We ran r²SCAN+rVV10 with HSE06 band edges on a V(110) contact on cubic ZnS(110) (remark: this method failed a lab check: a barrier's change between two metals on one substrate) and found that its electron barrier height is 0.943 eV and its hole barrier height is 2.46 eV.
When P-6m2 GaSe(0001) on P-3m1 AgScSe2(10-10) is calculated with r²SCAN+rVV10, the W_sep is 0.245 J/m², the shortest distance across the interface is 3.62 Å and the interfacial dipole shift is -0.185 eV.
When the GaAs1−xSbx (x = 0.5)/InxGa1−xAs (x = 0.5) interface, coherently strained to (001)-oriented InP is calculated with HSE06 + SOC, the barrier height for electrons going from the first layer to the second layer is -0.448 eV, the barrier height for holes going from the first layer to the second layer is 0.359 eV, the computed bandgap of the first layer is 0.741 eV and the computed bandgap of the second layer is 0.652 eV.
We ran r²SCAN+rVV10 on the Ag2F(10-10)/InF3(01-12) interface (remark: this method failed a lab check: work of separation) and found that its W_sep is 0.931 J/m².
When a CdBr2(0001) [4H polytype]/Ag2BaGeS4(100) junction is calculated with r²SCAN+rVV10 with HSE06 band edges, the barrier height for holes going from the film to the substrate is -2.57 eV and the barrier height for electrons going from the substrate to the film is -0.306 eV.
We ran r²SCAN+rVV10 on Fm-3m CaF2(111) on R-3m NiCl2(0001) and found that its W_sep is 0.204 J/m², its shortest distance across the interface is 3.08 Å and its interfacial dipole shift is 0.154 eV.
When the (110) surface of Zr3Te (I-4, No. 82) is calculated with r²SCAN, the workfunction is 3.22 eV.
When a SrBiO3(10-1)/GaSb(110) junction is calculated with r²SCAN+rVV10 with HSE06 band edges, the barrier height for holes going from the film to the substrate is -1.19 eV and the barrier height for electrons going from the substrate to the film is -0.710 eV.
When the Pt(111)/BaMoO3(111) interface, coincidence cell 2 is calculated with r²SCAN+rVV10, the W_sep is 4.01 J/m², the shortest distance across the interface is 2.56 Å and the work function difference (film minus the substrate) is 1.77 eV.
When the Si1−xGex (x = 0.9375)/Si1−xGex (x = 0.21875) interface, coherently strained to (001)-oriented Si is calculated with HSE06 + SOC, the barrier height for electrons going from the first layer to the second layer is -0.297 eV, the barrier height for holes going from the first layer to the second layer is 0.754 eV, the computed bandgap of the first layer is 0.498 eV and the computed bandgap of the second layer is 0.956 eV.
When Zr5Si3 on CdSe(0001) is calculated with r²SCAN with HSE06 band edges (remark: this method failed a lab check: a barrier's change between two contacts on one III–V crystal; this method failed a lab check: a barrier's change between two nitrides or other such compounds on Si or Ge), the electron barrier height is -0.376 eV and the hole barrier height is 1.79 eV.
When a ZrNi3(10-10) contact on hexagonal Si3N4(10-10) is calculated with r²SCAN+rVV10 with HSE06 band edges (remark: this method failed a lab check: a barrier's change between two metals on one substrate), the electron barrier height is 3.60 eV and the hole barrier height is 2.19 eV.
We ran r²SCAN on YRu2Si2 (I4/mmm) and found that its modulus of elasticity in shear is 88 GPa and its Young's modulus (Y) is 223 GPa.
We ran r²SCAN+rVV10 on the PdCoO2(0001)/VH2(111) interface, coincidence cell 3 and found that its W_sep is 4.36 J/m², its shortest distance across the interface is 2.16 Å and its work function difference (film minus the substrate) is -0.325 eV.
We ran r²SCAN on Hf2B3 (Cmcm, No. 63) and found that its theoretical density is 11.67 g/cc, its E_hull (compound itself excluded from the hull) is 7 meV per atom, its cohesive energy is 7.21 eV/atom and its DOS(E_F) is 0.23 per eV per atom.
When Ti2Cr3Ge (P63/mmc) (partner: sapphire(0001)) is calculated with r²SCAN+rVV10, the r2SCAN+rVV10 work of adhesion W_ad with α-Al₂O₃(0001) is 3.38 J/m² and the r2SCAN+rVV10 adhesion-to-cohesion ratio on (0001) sapphire is 0.61.
When V6C2N (P-31m, No. 162) is calculated with r²SCAN+rVV10, the enthalpy of formation is -0.76 eV/atom.
When 1L MoSi2N4 supported on Ag(100) is calculated with r²SCAN+rVV10 with HSE06 band edges (remark: this method failed a lab check: a barrier's change between two contacts, against spectra), the electron barrier height is 0.114 eV and the hole barrier height is 2.26 eV.
When the bcc W(100)/BAs(100) interface, coincidence cell 3 is calculated with r²SCAN+rVV10, the shortest distance across the interface is 2.13 Å and the interfacial dipole shift is -0.296 eV.
When FeLiSi2O6 (P43, No. 78) is calculated with r²SCAN+U, the theoretical density is 2.61 g/cc and the E_hull (compound itself excluded from the hull) is 51 meV per atom.
We ran r²SCAN+rVV10 on the BaSrTi2O6(110) [perovskite (100)]/BaSnO3(100) interface and found that its W_sep is 2.87 J/m², its shortest distance across the interface is 2.04 Å and its interfacial dipole shift is -2.06 eV.
When Al0.5Si0.5O1.27N0.32/4H-SiC is calculated with r²SCAN with hybrid band edges (remark: a learned potential made the glass; this method failed a lab check: barrier for electrons), the conduction band offset (insulator relative to the semiconductor) is 1.70 eV.
When ZrSSe on HfSe2 is calculated with r²SCAN+rVV10 with HSE06 band edges, the barrier height for electrons going from the bottom layer to the top layer is -0.189 eV.
When R-3c Ni3C(10-14) on F-43m AlSb(100) is calculated with r²SCAN+rVV10 with HSE06 band edges (remark: this method failed a lab check: a barrier's change between two metals on one substrate), the electron barrier height is 1.03 eV and the hole barrier height is 0.526 eV.